Calculated properties

SnIn₂Te (I-42d)
functional: r2SCAN
remark: without scattering by electrons
lattice thermal conductivity along the a axis at room temperature from the Boltzmann transport equation with r2SCAN: 4.25 W m-1 K-1
κ_L along b at room temperature (r2SCAN, phonon BTE): 4.25 W m-1 K-1
c-axis κ_lat at room temperature from first-principles Boltzmann transport (r²SCAN): 3.97 W m-1 K-1
r2SCAN-BTE orientationally averaged lattice thermal conductivity at room temperature in the isotopically pure limit: 4.19 W m-1 K-1
highest principal lattice thermal conductivity (LTC) at room temperature from an r2SCAN phonon BTE calculation: 4.25 W m-1 K-1

alpha-Mg₂SiO₄
functional: r2SCAN
lattice thermal conductivity along the a axis at room temperature from the Boltzmann transport equation with r2SCAN: 6.55 W m-1 K-1
κ_L along b at room temperature (r2SCAN, phonon BTE): 12.05 W m-1 K-1
c-axis κ_lat at room temperature from first-principles Boltzmann transport (r²SCAN): 13.91 W m-1 K-1
cutoff MFP giving half of the total lattice thermal conductivity at room temperature by the BTE with the r2SCAN meta-GGA: 29.8 nm
r2SCAN-BTE orientationally averaged lattice thermal conductivity at room temperature in the isotopically pure limit: 11.06 W m-1 K-1
four-phonon contribution to the total scattering rate of heat-carrying phonons at room temperature (BTE, r2SCAN): 4.1 %
lab value: thermal conductivity = 3.3 W/(m K) (forsterite, ceramic), thermal conductivity = 5.06 W/(m K) (forsterite)

La₄O₄SeS₂ (Amm2)
functional: r2SCAN
lattice thermal conductivity along the a axis at room temperature from the Boltzmann transport equation with r2SCAN: 6.92 W m-1 K-1
κ_L along b at room temperature (r2SCAN, phonon BTE): 8.04 W m-1 K-1
c-axis κ_lat at room temperature from first-principles Boltzmann transport (r²SCAN): 3.87 W m-1 K-1
cutoff MFP giving half of the total lattice thermal conductivity at room temperature by the BTE with the r2SCAN meta-GGA: 35.4 nm
r2SCAN-BTE orientationally averaged lattice thermal conductivity at room temperature in the isotopically pure limit: 6.33 W m-1 K-1
four-phonon contribution to the total scattering rate of heat-carrying phonons at room temperature (BTE, r2SCAN): 5.0 %

pyrite-type MgTe₂
functional: r2SCAN
lattice thermal conductivity along the a axis at room temperature from the Boltzmann transport equation with r2SCAN: 4.01 W m-1 K-1
κ_L along b at room temperature (r2SCAN, phonon BTE): 4.01 W m-1 K-1
c-axis κ_lat at room temperature from first-principles Boltzmann transport (r²SCAN): 4.01 W m-1 K-1
cutoff MFP giving half of the total lattice thermal conductivity at room temperature by the BTE with the r2SCAN meta-GGA: 30.2 nm
r2SCAN-BTE orientationally averaged lattice thermal conductivity at room temperature in the isotopically pure limit: 4.45 W m-1 K-1
four-phonon contribution to the total scattering rate of heat-carrying phonons at room temperature (BTE, r2SCAN): 22.0 %

AlGaN₂ (P3m1)
functional: r2SCAN
lattice thermal conductivity along the a axis at room temperature from the Boltzmann transport equation with r2SCAN: 213.18 W m-1 K-1
κ_L along b at room temperature (r2SCAN, phonon BTE): 213.18 W m-1 K-1
c-axis κ_lat at room temperature from first-principles Boltzmann transport (r²SCAN): 132.65 W m-1 K-1
cutoff MFP giving half of the total lattice thermal conductivity at room temperature by the BTE with the r2SCAN meta-GGA: 527.8 nm
r2SCAN-BTE orientationally averaged lattice thermal conductivity at room temperature in the isotopically pure limit: 199.78 W m-1 K-1
four-phonon contribution to the total scattering rate of heat-carrying phonons at room temperature (BTE, r2SCAN): 2.7 %

rutile MgF₂ (P4₂/mnm)
functional: r2SCAN
lattice thermal conductivity along the a axis at room temperature from the Boltzmann transport equation with r2SCAN: 18.68 W m-1 K-1
κ_L along b at room temperature (r2SCAN, phonon BTE): 18.68 W m-1 K-1
c-axis κ_lat at room temperature from first-principles Boltzmann transport (r²SCAN): 29.82 W m-1 K-1
cutoff MFP giving half of the total lattice thermal conductivity at room temperature by the BTE with the r2SCAN meta-GGA: 15.6 nm
r2SCAN-BTE orientationally averaged lattice thermal conductivity at room temperature in the isotopically pure limit: 22.73 W m-1 K-1
four-phonon contribution to the total scattering rate of heat-carrying phonons at room temperature (BTE, r2SCAN): 8.0 %
lab value: thermal conductivity = 21 W/(m K) (single crystal, in the basal plane), thermal conductivity = 30 W/(m K) (single crystal, along c)

SnGa₄Sb₂Te (I-42m)
functional: r2SCAN
lattice thermal conductivity along the a axis at room temperature from the Boltzmann transport equation with r2SCAN: 14.17 W m-1 K-1
κ_L along b at room temperature (r2SCAN, phonon BTE): 14.17 W m-1 K-1
c-axis κ_lat at room temperature from first-principles Boltzmann transport (r²SCAN): 12.64 W m-1 K-1
cutoff MFP giving half of the total lattice thermal conductivity at room temperature by the BTE with the r2SCAN meta-GGA: 159.1 nm
r2SCAN-BTE orientationally averaged lattice thermal conductivity at room temperature in the isotopically pure limit: 13.93 W m-1 K-1
four-phonon contribution to the total scattering rate of heat-carrying phonons at room temperature (BTE, r2SCAN): 11.9 %

hexagonal WSi2 (P6222)
functional: r2SCAN
lattice thermal conductivity along the a axis at room temperature from the Boltzmann transport equation with r2SCAN: 12.61 W m-1 K-1
κ_L along b at room temperature (r2SCAN, phonon BTE): 12.61 W m-1 K-1
c-axis κ_lat at room temperature from first-principles Boltzmann transport (r²SCAN): 17.89 W m-1 K-1
cutoff MFP giving half of the total lattice thermal conductivity at room temperature by the BTE with the r2SCAN meta-GGA: 72.6 nm
r2SCAN-BTE orientationally averaged lattice thermal conductivity at room temperature in the isotopically pure limit: 14.61 W m-1 K-1
four-phonon contribution to the total scattering rate of heat-carrying phonons at room temperature (BTE, r2SCAN): 2.0 %
lab value: WSi2 (I4/mmm): thermal conductivity = 46.6 W/(m K) (293 K), thermal conductivity = 47.7 W/(m K) (293 K)